First-principles data

| Compound | System | Method | Remark | Result |
|---|---|---|---|---|
| pristine Hf–O bond near the a-HfO2/a-SiO2 interface (structural model 2) | 0.9 Å into the amorphous HfO2 from interface 1, total charge 0, reaction: among the atoms of Hf-O + H2, a step that breaks Hf-O and H-H and forms Hf-O, Hf-H, Hf-O and O-H | r2SCAN+rVV10 | one path at one site in one model; may include a change elsewhere in the stack; not checked against measurements | energy of the reaction-path starting point relative to the neutral site and H2 at infinite separation 1.14 eV |
| O vacancy close to the Si(001)/HfO2 interface | 1.0 Å into the amorphous HfO2 from interface 2, the lower (001) face of Si against HfO2, total charge 0, reaction: the O vacancy + H2 → 2 H on its cations | r²SCAN | one path at one site in one model; the H2 is bound to the site; may include a change elsewhere in the stack; not checked against measurements | energy of the reaction-path starting point relative to the neutral site and H2 at infinite separation 0.61 eV; transition-state energy relative to the isolated neutral site and gas-phase H2 0.66 eV; final-state energy relative to the isolated neutral site and gas-phase H2 -0.66 eV |